DFT results

When Br6Ca2Mn (R-3, rhombohedral) is calculated with r2SCAN+rVV10, the arithmetic mean of the Voigt and Reuss shear moduli is 9.52 GPa, the isotropic Young's modulus in the Voigt–Reuss–Hill (VRH) scheme is 24.16 GPa, the elastic stiffness c11 is 46.35 GPa, the elastic stiffness c12 is 12.98 GPa, the elastic stiffness c13 is 8.42 GPa and the elastic stiffness c33 is 19.70 GPa.
We ran r²SCAN on HfNW (P4/nmm, tetragonal) (remark: doubtful) and found that its arithmetic mean of the Voigt and Reuss shear moduli is 160.0 GPa, its isotropic Young's modulus in the Voigt–Reuss–Hill (VRH) scheme is 404.2 GPa, its elastic stiffness c44 is 141.4 GPa, its Poisson's ratio (Voigt–Reuss–Hill average) is 0.263, its longitudinal acoustic velocity (polycrystalline average) is 5.620 km/s and its vt (polycrystal) is 3.187 km/s.
We ran MACE-MPA-0 (machine-learned potential) on Ag2Ca2MnNi7 (Pm, monoclinic) and found that its arithmetic mean of the Voigt and Reuss shear moduli is 50.06 GPa, its isotropic Young's modulus in the Voigt–Reuss–Hill (VRH) scheme is 128.1 GPa, its Poisson's ratio (Voigt–Reuss–Hill average) is 0.279, its longitudinal acoustic velocity (polycrystalline average) is 4.773 km/s, its vt (polycrystal) is 2.641 km/s and its Debye temperature ΘD from the average sound velocity is 357.7 K.
When AgIn5S7Se (R3m, rhombohedral) is calculated with PET-OMat-S (machine-learned potential), the arithmetic mean of the Voigt and Reuss shear moduli is 18.35 GPa, the isotropic Young's modulus in the Voigt–Reuss–Hill (VRH) scheme is 49.81 GPa, the elastic stiffness c11 is 94.22 GPa, the elastic stiffness c12 is 45.94 GPa, the elastic stiffness c13 is 36.31 GPa and the elastic stiffness c33 is 99.35 GPa.
We ran EAM (force field) on FeCo2Pt5Ni2 (P2/m) and found that its arithmetic mean of the Voigt and Reuss shear moduli is 58.86 GPa, its isotropic Young's modulus in the Voigt–Reuss–Hill (VRH) scheme is 162.2 GPa, its Poisson's ratio (Voigt–Reuss–Hill average) is 0.378, its longitudinal acoustic velocity (polycrystalline average) is 4.261 km/s, its vt (polycrystal) is 1.890 km/s and its Debye temperature ΘD from the average sound velocity is 271.7 K.
When ordered In0.25Sc0.75N (Imm2, orthorhombic) (on the lattice of GaSc3N4) is calculated with PET-MAD-S 1.6 (machine-learned potential), the arithmetic mean of the Voigt and Reuss shear moduli is 59.49 GPa, the isotropic Young's modulus in the Voigt–Reuss–Hill (VRH) scheme is 162.6 GPa, the Poisson's ratio (Voigt–Reuss–Hill average) is 0.366, the longitudinal acoustic velocity (polycrystalline average) is 7.538 km/s, the vt (polycrystal) is 3.463 km/s and the Debye temperature ΘD from the average sound velocity is 496.8 K.
When Cs4CuKO2S (P4/mmm, tetragonal) is calculated with SevenNet-l3i5 (machine-learned potential), the arithmetic mean of the Voigt and Reuss shear moduli is 7.45 GPa, the isotropic Young's modulus in the Voigt–Reuss–Hill (VRH) scheme is 19.99 GPa, the elastic stiffness c11 is 33.56 GPa, the elastic stiffness c12 is 11.34 GPa, the elastic stiffness c13 is 13.00 GPa and the elastic stiffness c33 is 51.00 GPa.
When LiPd2Sb (Fm-3m, cubic) is calculated with MACE-MPA-0 (machine-learned potential), the arithmetic mean of the Voigt and Reuss shear moduli is 28.82 GPa, the isotropic Young's modulus in the Voigt–Reuss–Hill (VRH) scheme is 78.58 GPa, the elastic stiffness c11 is 110.6 GPa, the elastic stiffness c12 is 88.45 GPa, the elastic stiffness c44 is 53.49 GPa and the Poisson's ratio (Voigt–Reuss–Hill average) is 0.363.
We ran PET-OMat-S (machine-learned potential) on CoHfMoTi (P4mm, tetragonal) and found that its arithmetic mean of the Voigt and Reuss shear moduli is 51.13 GPa, its isotropic Young's modulus in the Voigt–Reuss–Hill (VRH) scheme is 138.9 GPa, its elastic stiffness c11 is 241.4 GPa, its elastic stiffness c12 is 149.3 GPa, its elastic stiffness c13 is 104.5 GPa and its elastic stiffness c33 is 267.4 GPa.
When CsMg4SbP2 (P4/mmm) is calculated with GGA-PBEsol, the arithmetic mean of the Voigt and Reuss shear moduli is 15.81 GPa, the isotropic Young's modulus in the Voigt–Reuss–Hill (VRH) scheme is 39.77 GPa, the elastic stiffness c11 is 75.08 GPa, the elastic stiffness c12 is 12.64 GPa and the elastic stiffness c13 is 10.70 GPa.
When AlCu8 (C2/m, monoclinic) is calculated with EAM (force field), the arithmetic mean of the Voigt and Reuss shear moduli is 25.49 GPa, the isotropic Young's modulus in the Voigt–Reuss–Hill (VRH) scheme is 70.40 GPa, the Poisson's ratio (Voigt–Reuss–Hill average) is 0.381, the longitudinal acoustic velocity (polycrystalline average) is 4.064 km/s, the vt (polycrystal) is 1.784 km/s and the Debye temperature ΘD from the average sound velocity is 259.6 K.
We ran PET-OMat-S (machine-learned potential) on PdCoAuIn (Pmmm) and found that its arithmetic mean of the Voigt and Reuss shear moduli is 40.83 GPa, its isotropic Young's modulus in the Voigt–Reuss–Hill (VRH) scheme is 110.2 GPa, its Poisson's ratio (Voigt–Reuss–Hill average) is 0.349, its longitudinal acoustic velocity (polycrystalline average) is 3.792 km/s, its vt (polycrystal) is 1.824 km/s and its Debye temperature ΘD from the average sound velocity is 241.6 K.
We ran GGA-PBEsol on Tl2MnGeTe4 (I-42m) and found that its arithmetic mean of the Voigt and Reuss shear moduli is 13.17 GPa, its isotropic Young's modulus in the Voigt–Reuss–Hill (VRH) scheme is 33.65 GPa, its maximum spin magnetic moment on a single atom is 4.171 Bohr magnetons, its Poisson's ratio (Voigt–Reuss–Hill average) is 0.278, its longitudinal acoustic velocity (polycrystalline average) is 2.405 km/s and its vt (polycrystal) is 1.334 km/s.
When LiNiScSi (F-43m, cubic) is calculated with B3LYP, the arithmetic mean of the Voigt and Reuss shear moduli is 70.42 GPa, the isotropic Young's modulus in the Voigt–Reuss–Hill (VRH) scheme is 173.8 GPa, the elastic stiffness c11 is 179.7 GPa, the elastic stiffness c12 is 73.72 GPa, the elastic stiffness c44 is 85.16 GPa and the Poisson's ratio (Voigt–Reuss–Hill average) is 0.234.
We ran PET-OMat-S (machine-learned potential) on GePt7 (Fm-3m, cubic) and found that its arithmetic mean of the Voigt and Reuss shear moduli is 34.03 GPa, its isotropic Young's modulus in the Voigt–Reuss–Hill (VRH) scheme is 97.07 GPa, its elastic stiffness c11 is 244.0 GPa, its elastic stiffness c12 is 206.2 GPa, its elastic stiffness c44 is 50.46 GPa and its Poisson's ratio (Voigt–Reuss–Hill average) is 0.426.
We ran PET-MAD-S 1.6 (machine-learned potential) on GaGeTi10Zn8 (I4/mmm, tetragonal) and found that its arithmetic mean of the Voigt and Reuss shear moduli is 46.41 GPa, its isotropic Young's modulus in the Voigt–Reuss–Hill (VRH) scheme is 121.9 GPa, its elastic stiffness c11 is 151.2 GPa, its elastic stiffness c12 is 65.10 GPa, its elastic stiffness c13 is 100.1 GPa and its elastic stiffness c33 is 156.4 GPa.
We ran SevenNet-l3i5 (machine-learned potential) on FeV6W (Amm2, orthorhombic) and found that its arithmetic mean of the Voigt and Reuss shear moduli is 48.34 GPa, its isotropic Young's modulus in the Voigt–Reuss–Hill (VRH) scheme is 134.0 GPa, its Poisson's ratio (Voigt–Reuss–Hill average) is 0.386, its longitudinal acoustic velocity (polycrystalline average) is 5.536 km/s, its vt (polycrystal) is 2.387 km/s and its Debye temperature ΘD from the average sound velocity is 338.5 K.
We ran GGA-PBEsol on BaFLuTe2 (P4/mmm, tetragonal) and found that its arithmetic mean of the Voigt and Reuss shear moduli is 29.91 GPa, its isotropic Young's modulus in the Voigt–Reuss–Hill (VRH) scheme is 75.41 GPa, its elastic stiffness c11 is 111.8 GPa, its elastic stiffness c12 is 25.55 GPa and its elastic stiffness c13 is 13.79 GPa.
We ran EAM (force field) on CoCu4Ni3 (R3m, rhombohedral) and found that its arithmetic mean of the Voigt and Reuss shear moduli is 69.51 GPa, its isotropic Young's modulus in the Voigt–Reuss–Hill (VRH) scheme is 179.1 GPa, its elastic stiffness c11 is 261.5 GPa, its elastic stiffness c12 is 96.31 GPa, its elastic stiffness c13 is 71.40 GPa and its elastic stiffness c33 is 270.1 GPa.
When Co4Cr3Fe (P2/m, monoclinic) is calculated with MEAM (force field), the arithmetic mean of the Voigt and Reuss shear moduli is 45.54 GPa, the isotropic Young's modulus in the Voigt–Reuss–Hill (VRH) scheme is 126.5 GPa, the ω_max(Γ) of the simulation cell is 269.1 cm^-1, the energy relative to the Fmm2 ordering is 2.662 meV atom⁻¹, the Poisson's ratio (Voigt–Reuss–Hill average) is 0.389 and the longitudinal acoustic velocity (polycrystalline average) is 5.530 km/s.
When MgO5Te2 (C2/c, monoclinic) is calculated with SevenNet-l3i5+D3(BJ) (machine-learned potential), the arithmetic mean of the Voigt and Reuss shear moduli is 34.88 GPa, the isotropic Young's modulus in the Voigt–Reuss–Hill (VRH) scheme is 87.80 GPa, the Poisson's ratio (Voigt–Reuss–Hill average) is 0.259, the longitudinal acoustic velocity (polycrystalline average) is 4.494 km/s, the vt (polycrystal) is 2.565 km/s and the Debye temperature ΘD from the average sound velocity is 351.5 K.
We ran PBEsol+D3(BJ) on AuI (Cmcm, orthorhombic) (remark: doubtful: it relaxed to a cell whose proportions differ from the given one's by over 8%) and found that its arithmetic mean of the Voigt and Reuss shear moduli is 12.56 GPa, its isotropic Young's modulus in the Voigt–Reuss–Hill (VRH) scheme is 32.25 GPa and its Poisson's ratio (Voigt–Reuss–Hill average) is 0.284.
When Au5Fe2Si (Pbam, orthorhombic) (on the lattice of Fe2Rh5Si) is calculated with MACE-MPA-0 (machine-learned potential), the arithmetic mean of the Voigt and Reuss shear moduli is 43.14 GPa, the isotropic Young's modulus in the Voigt–Reuss–Hill (VRH) scheme is 123.2 GPa, the Poisson's ratio (Voigt–Reuss–Hill average) is 0.428, the longitudinal acoustic velocity (polycrystalline average) is 4.461 km/s, the vt (polycrystal) is 1.586 km/s and the Debye temperature ΘD from the average sound velocity is 224.7 K.
We ran MACE-MPA-0 (machine-learned potential) on LaMg2O6Ta (C2/m, monoclinic) and found that its arithmetic mean of the Voigt and Reuss shear moduli is 46.17 GPa, its isotropic Young's modulus in the Voigt–Reuss–Hill (VRH) scheme is 123.4 GPa, its Poisson's ratio (Voigt–Reuss–Hill average) is 0.337, its longitudinal acoustic velocity (polycrystalline average) is 5.805 km/s, its vt (polycrystal) is 2.881 km/s and its Debye temperature ΘD from the average sound velocity is 400.7 K.
When Co3Fe2Mn2 (Cm, monoclinic) is calculated with MEAM (force field), the arithmetic mean of the Voigt and Reuss shear moduli is 61.45 GPa, the isotropic Young's modulus in the Voigt–Reuss–Hill (VRH) scheme is 164.8 GPa, the Poisson's ratio (Voigt–Reuss–Hill average) is 0.341, the longitudinal acoustic velocity (polycrystalline average) is 5.589 km/s, the vt (polycrystal) is 2.743 km/s and the Debye temperature ΘD from the average sound velocity is 405.5 K.
When Ta2W5 (R-3m, rhombohedral) is calculated with EAM (force field), the arithmetic mean of the Voigt and Reuss shear moduli is 126.5 GPa, the isotropic Young's modulus in the Voigt–Reuss–Hill (VRH) scheme is 328.1 GPa, the elastic stiffness c11 is 446.9 GPa, the elastic stiffness c12 is 188.4 GPa, the elastic stiffness c13 is 177.7 GPa and the elastic stiffness c33 is 443.8 GPa.
We ran MACE-MPA-0 (machine-learned potential) on Cs2Al2Se3S (Pm) and found that its arithmetic mean of the Voigt and Reuss shear moduli is 5.42 GPa, its isotropic Young's modulus in the Voigt–Reuss–Hill (VRH) scheme is 14.00 GPa, its Poisson's ratio (Voigt–Reuss–Hill average) is 0.291, its longitudinal acoustic velocity (polycrystalline average) is 2.386 km/s, its vt (polycrystal) is 1.296 km/s and its Debye temperature ΘD from the average sound velocity is 128.2 K.
We ran SevenNet-0+D3(BJ) (machine-learned potential) on Ti2PdS6 (P-1) and found that its arithmetic mean of the Voigt and Reuss shear moduli is 24.86 GPa, its isotropic Young's modulus in the Voigt–Reuss–Hill (VRH) scheme is 65.36 GPa and its Poisson's ratio (Voigt–Reuss–Hill average) is 0.315.
When ordered Cd0.5Hg0.5S0.25Te0.75 (R3m, rhombohedral) is calculated with SevenNet-l3i5 (machine-learned potential), the arithmetic mean of the Voigt and Reuss shear moduli is 12.04 GPa, the isotropic Young's modulus in the Voigt–Reuss–Hill (VRH) scheme is 32.40 GPa, the elastic stiffness c11 is 54.61 GPa, the elastic stiffness c12 is 27.09 GPa, the elastic stiffness c13 is 22.51 GPa and the elastic stiffness c33 is 60.18 GPa.
We ran PET-OMat-S (machine-learned potential) on VRuCoPt (Pmmm) and found that its arithmetic mean of the Voigt and Reuss shear moduli is 151.7 GPa, its isotropic Young's modulus in the Voigt–Reuss–Hill (VRH) scheme is 374.0 GPa, its Poisson's ratio (Voigt–Reuss–Hill average) is 0.233, its longitudinal acoustic velocity (polycrystalline average) is 5.829 km/s, its vt (polycrystal) is 3.440 km/s and its Debye temperature ΘD from the average sound velocity is 480.7 K.
We ran GGA-PBEsol on ordered Sn0.1875Ge0.75Si0.0625 (R3m, rhombohedral) and found that its arithmetic mean of the Voigt and Reuss shear moduli is 37.77 GPa, its isotropic Young's modulus in the Voigt–Reuss–Hill (VRH) scheme is 93.94 GPa, its elastic stiffness c11 is 114.1 GPa, its elastic stiffness c12 is 37.73 GPa, its elastic stiffness c13 is 30.19 GPa and its elastic stiffness c33 is 125.4 GPa.
We ran PET-OMAD-S (machine-learned potential) on Cs2KRbSe6 (Cm) and found that its arithmetic mean of the Voigt and Reuss shear moduli is 7.32 GPa, its isotropic Young's modulus in the Voigt–Reuss–Hill (VRH) scheme is 18.87 GPa, its Poisson's ratio (Voigt–Reuss–Hill average) is 0.289, its longitudinal acoustic velocity (polycrystalline average) is 2.391 km/s, its vt (polycrystal) is 1.303 km/s and its Debye temperature ΘD from the average sound velocity is 134.5 K.